Simulation summary

According to scalar-relativistic MP2, an isolated pair of neutral C and Xe atoms (lowest electronic state found, head-on collision, by centre-of-mass energy) (remark: not checked against measurements) has a distance of closest approach at 1 eV of 1.932 Å, a distance of closest approach at 3 eV of 1.704 Å, a distance of closest approach at 10 eV of 1.443 Å, a distance of closest approach at 30 eV of 1.200 Å, a distance of closest approach at 100 eV of 0.920 Å and a distance of closest approach at 300 eV of 0.663 Å.

At the scalar-relativistic ωB97M-V level, an isolated pair of neutral He and Ta atoms (lowest electronic state found, head-on collision, by centre-of-mass energy) (remark: not checked against measurements) shows a distance of closest approach at 300 eV of 0.4697 Å, a distance of closest approach at 1000 eV of 0.2963 Å and a distance of closest approach at 3000 eV of 0.1823 Å.

According to scalar-relativistic LDA, the nickel–iodine neutral-atom pair in isolation (lowest electronic state found, head-on collision, by centre-of-mass energy) (remark: not checked against measurements) has a distance of closest approach at 1 eV of 1.719 Å, a distance of closest approach at 3 eV of 1.658 Å, a distance of closest approach at 10 eV of 1.520 Å, a distance of closest approach at 30 eV of 1.331 Å, a distance of closest approach at 100 eV of 1.084 Å and a distance of closest approach at 300 eV of 0.865 Å.

According to scalar-relativistic ωB97M-V, the tantalum–bismuth neutral-atom pair in isolation (lowest electronic state found, head-on collision, by centre-of-mass energy) (remark: not checked against measurements; lacks spin-orbit coupling, which matters here) has a distance of closest approach at 1 eV of 2.106 Å, a distance of closest approach at 3 eV of 2.017 Å, a distance of closest approach at 10 eV of 1.835 Å, a distance of closest approach at 30 eV of 1.597 Å and a distance of closest approach at 100 eV of 1.301 Å.

At the scalar-relativistic LDA level, an isolated pair of neutral H and Ba atoms (lowest electronic state found, head-on collision, by centre-of-mass energy) (remark: not checked against measurements) shows a distance of closest approach at 1000 eV of 0.2155 Å and a distance of closest approach at 3000 eV of 0.115 Å.

At the scalar-relativistic Hartree-Fock level, an isolated pair of neutral Ag and Sn atoms (lowest electronic state found, head-on collision, by centre-of-mass energy) (remark: not checked against measurements) shows a distance of closest approach at 1 eV of 2.190 Å, a distance of closest approach at 3 eV of 2.012 Å, a distance of closest approach at 10 eV of 1.760 Å, a distance of closest approach at 30 eV of 1.510 Å, a distance of closest approach at 100 eV of 1.236 Å and a distance of closest approach at 300 eV of 0.977 Å.

At the scalar-relativistic r2SCAN level, the carbon–fluorine neutral-atom pair in isolation (lowest electronic state found, head-on collision, by centre-of-mass energy) (remark: not checked against measurements) shows a distance of closest approach at 1 eV of 0.929 Å, a distance of closest approach at 3 eV of 0.899 Å, a distance of closest approach at 10 eV of 0.826 Å, a distance of closest approach at 30 eV of 0.715 Å, a distance of closest approach at 100 eV of 0.557 Å and a distance of closest approach at 300 eV of 0.4006 Å.

At the scalar-relativistic CCSD(T) level, the calcium–indium neutral-atom pair in isolation (lowest electronic state found, head-on collision, by centre-of-mass energy) (remark: not checked against measurements) shows a distance of closest approach at 1000 eV of 0.600 Å and a distance of closest approach at 3000 eV of 0.4084 Å.